Simulation summary

r2SCAN+rVV10 predicts that rhombohedral Ga12La5SrBa2 in R-3m, #166 has an atomic volume of 28.0 Å³ per atom.
r2SCAN+rVV10 predicts that CsPtGa4Ge2 in P4/mmm has an atomic volume of 22.9 Å³ per atom.